When Cu<sub>5</sub>Au (No. 123) is calculated with DFT-r2SCAN, the DOS at the Fermi level is 0.28 per eV per atom.

We ran r2SCAN shifted to the HSE06 gap on CsTlTcF<sub>6</sub> (No. 102) and found that its direct absorption edge (α = 1 μm⁻¹) is 5.34 eV, its computed absorption onset relative to the band gap is 0.96 eV, its direct absorption edge (α = 10 μm⁻¹) is 6.29 eV, its direct optical absorption coefficient α at λ = 589 nm is 0.00 per μm and its ideal solar conversion efficiency of a 0.5 micron thick PV cell without phonon-assisted absorption is 0.0 %.

When Ba<sub>6</sub>Rh<sub>2</sub>Te (No. 162) is calculated with DFT-r2SCAN, the Ba–Rh nearest-neighbor distance is 3.08 Å and the Ba–Te nearest-neighbor distance is 3.54 Å.

When Ba<sub>2</sub>CaAg<sub>6</sub> (No. 191) is calculated with DFT-r2SCAN, the G-modulus is 15.7 GPa, the Young's modulus E is 41.4 GPa, the lateral contraction ratio ν is 0.32, the mass density is 6.40 g cm⁻³, the K is 34.6 GPa and the Ranganathan–Ostoja-Starzewski anisotropy index is 0.48.

When Li<sub>2</sub>Sn (No. 63) is calculated with DFT-r2SCAN, the formation energy is -0.41 eV/atom.

We ran DFT-r2SCAN on BaB<sub>4</sub>O<sub>6</sub>F<sub>2</sub> (No. 14) and found that its computed band gap is 7.34 eV.

When SrIrIO<sub>6</sub> (No. 149) is calculated with DFT-r2SCAN, the average electron effective mass is 1.30 m0.

We ran r2SCAN shifted to the HSE06 gap on Ag<sub>2</sub>SnTeO<sub>6</sub> (No. 12) and found that its n<sub>b</sub>(589 nm) is 2.43, its refractive index (589 nm, 14° from c) is 2.59 and its 589 nm refractive index along an indicatrix axis inclined at 22° to a is 2.71.

We ran DFT-HSE06 on K2AgRhF6 (Fm-3m) and found that its computed minimum vertical gap between the valence and conduction bands is 3.84 eV, its computed E<sub>g</sub> (with SOC) is 3.66 eV and its computed smallest direct gap including spin–orbit coupling (SOC) is 3.75 eV.

We ran DFT-r2SCAN on ordered Ba<sub>0.5</sub>Ca<sub>0.5</sub>Pd<sub>2</sub> (No. 216) and found that its imaginary part of the dielectric constant due to interband transitions at 0.5 eV is 27, its imaginary part of the dielectric constant due to interband transitions at 0.75 eV is 22, its imaginary part of the dielectric constant due to interband transitions at 1 eV is 24, its imaginary part of the dielectric constant due to interband transitions at 1.25 eV is 23, its imaginary part of the dielectric constant due to interband transitions at 1.5 eV is 31 and its imaginary part of the dielectric constant due to interband transitions at 2 eV is 27.

We ran r2SCAN+rVV10 on CaLa<sub>2</sub>Te<sub>4</sub> (No. 122) and found that its bulk elastic modulus is 48 GPa.

When AuSn2P (R-3m) is calculated with DFT-HSE06, the computed band gap is 0.00 eV.